{"formula": "Cs2MnF4", "sg": "I4/mmm, no. 139", "case": "at 2 GPa", "xc": "LDA", "max. atomic spin moment m_s [μ_B]": 4.562}